Simulation summary

1. m-HfO2, Ba–Ca complex (Ba_Hf–Ca_Hf): DFT-HSE06 metastable (3-/4-) CTL above the VBM 2.32 eV, metastable (3-/4-) CTL below the CBM 3.37 eV